Computed values

formula & symmetry & functional & remark & theoretical band gap [eV] & observed \\
\hline
YbAgGe & #189 & DFT-LDA & 4f levels left out & 0.0 & band gap = 0 eV (ZrNiAl type, a metal, no gap) \\